First-principles data

With AM05, we obtain for IrCr8 (I4/mmm, tetragonal) (remark: doubtful: it includes the strain energy of another functional's geometry) an E_form of 0.03 eV/atom.
Calculations on InKBr3 (R3, rhombohedral) with WC yield an E_form of -1.40 eV/atom.
With DFT-LDA, we obtain for Pb2AlNbO6 (Fm-3m) (remark: doubtful: it includes the strain energy of another functional's geometry) an E_form of -2.48 eV/atom.
With OFR2, we obtain for Pt7Mo6 (R-3m, rhombohedral) (remark: doubtful: it includes the strain energy of another functional's geometry) an E_form of 0.02 eV/atom.